HSE12s+SOC gives purple plague (AuAl2) a N(E) within ~0.4 eV of EF of 0.236 states/eV per atom.
LDA gives a Si dopant on a Ge site (5-fold site) in Ge3 La1 Ni1 [I4mm] (1 in every 15 substituted) a N(E) within ~0.4 eV of EF of 0.280 states/eV per atom.
HSE06 predicts that a neutral Cu-site vacancy in Au10 Ca1 Cu2 [P-1] (26-atom simulation cell) has a N(E) within ~0.4 eV of EF of 0.234 states/eV per atom.
r2SCAN predicts that a Nb dopant on a Zr site in As2 Pd7 Zr1 [I4/mmm] (1 in every 5 substituted) has a N(E) within ~0.4 eV of EF of 0.457 states/eV per atom.